PET-MAD-S 1.6 (machine-learned potential) run on Ba2SrS3 (space group Immm), (100) surface, 11.0 Å film finished: surface energy per unit area = 0.81 J/m^2
DFT-LDA run on KNi2Sb2P2 (space group Immm), (100) surface, 9.4 Å film (remark: doubtful: it includes the strain energy of another functional's geometry) finished: surface energy per unit area = 0.97 J/m^2
vdW-DF3-opt2 run on tetragonal Hf4TiN5(001) surface (space group I4/m), 8.9 Å film (remark: doubtful: it includes the strain energy of another functional's geometry) finished: surface energy per unit area = 1.86 J/m^2
SevenNet-l3i5 (machine-learned potential) run on Mg3Rh2NiIn3 (space group P-62m), (10-10) surface, 19.6 Å film finished: surface energy per unit area = 0.81 J/m^2
DFT (r2SCAN) run on HfZrCoNi (space group Amm2), (110) surface, 5.0 Å film finished: surface energy per unit area = 1.88 J/m^2
OFR2 run on Ga3Bi (space group P63/mmc), (10-10) surface, 5.7 Å film (remark: doubtful: it includes the strain energy of another functional's geometry) finished: surface energy per unit area = 0.34 J/m^2
DFT (r2SCAN) run on tetragonal NaBeP(100) surface (space group P4/nmm), 5.6 Å film finished: surface energy per unit area = 0.67 J/m^2
DFT (PBEsol) run on orthorhombic Ba3Ga2Ge2(010) surface (space group Immm), 12.4 Å film finished: surface energy per unit area = 0.84 J/m^2
vdW-DF3-opt1 run on tetragonal Y2ZrP3(100) surface (space group I4/mmm), 3.9 Å film (remark: doubtful: it includes the strain energy of another functional's geometry) finished: surface energy per unit area = 1.52 J/m^2
DFT (PBEsol) run on Cu2CdGeS3Se (space group Cm), (010) surface, 11.7 Å film finished: surface energy per unit area = 0.61 J/m^2
DFT-LDA run on tetragonal Cd2OSe(110) surface (space group I-42d), 7.9 Å film (remark: doubtful: it includes the strain energy of another functional's geometry) finished: surface energy per unit area = 0.61 J/m^2
r2SCAN+rVV10+SOC run on monoclinic Tl2TiCl2Br4(001) surface (space group C2/m), 11.7 Å film (remark: doubtful: it includes the strain energy of another functional's geometry) finished: surface energy per unit area = 0.14 J/m^2